In8(AsBrF5)(AsF6)7 in P1, no. 1 was studied in r²SCAN, where its density equals 4.11 g/cm³, its energy above competing phases equals 295 meV/atom and its cohesive energy equals 3.50 eV/atom. V3Sn in Cmcm, no. 63 was studied in r²SCAN, where its magnetic moment equals 0.0 μB per atom. Hf2ZrP in Cmcm, no. 63 was studied in r²SCAN, where its shear modulus equals 69 GPa and its Young's modulus equals 177 GPa. Within r2SCAN+rVV10, LaPdIn4 in Cmcm is found to have a density of 8.22 g/cm³, an energy above competing phases of -12 meV/atom, a cohesive energy of 3.85 eV/atom and a states at Fermi level of 0.31 per eV per atom. Within r²SCAN, a (30-2)-oriented Zr2Ti3Si4 surface in P2_1/c, no. 14 is found to have a work function of 3.9 eV. Within r²SCAN, Ni2BiS in P-6m2, no. 187 is found to have a computed band gap of 0.0 eV. Within r2SCAN+U, NiSnTeO6 in P-31c is found to have a magnetic moment of 0.0 μB per atom. Within r²SCAN, Co6Ni5 in P-1 is found to have a magnetic moment of 1.3 μB per atom. Within r2SCAN+rVV10, a (001)-oriented Hf4Bi3Te surface in P4mm, no. 99 is found to have a surface energy of 0.2 J/m². a (0001)-oriented Sb16Te3 surface in R-3m, no. 166 was studied in r2SCAN+D4, where its surface energy equals 0.2 J/m². Within r²SCAN, SrRhPtSn2 in P4/nmm, no. 129 is found to have a formation energy of -0.8 eV per atom. Within r²SCAN, a (010)-oriented Ti3CN2 surface in Immm, no. 71 (remark: on (010), N next to Ti, H to C) is found to have an energy of NH3's fragments side by side in r2SCAN of -0.01 eV. Within r²SCAN, CuGeAsS in Pmn2_1, no. 31 is found to have a magnetic moment of 0.0 μB per atom. In the lab, AlAsO4 (P3121) shows a density of 3.32 g/cm³ (alarsite). α-AlAsO4 was studied in r²SCAN, where its density equals 3.33 g/cm³, its energy above competing phases equals -91 meV/atom and its cohesive energy equals 5.15 eV/atom. CuSbS3 in P2_1/c, no. 14 was studied in r2SCAN+rVV10, where its magnetic moment equals 0.0 μB per atom. Co_i in Ca6Ge2O in P2_1/c, no. 14 was studied in the study of a defect (r2SCAN, against HSE06's band edges), where its defect's formation energy in mid-gap, under the growth that favours it equals 1.73 eV and its interstitial's formation energy in mid-gap, from its element equals 1.73 eV.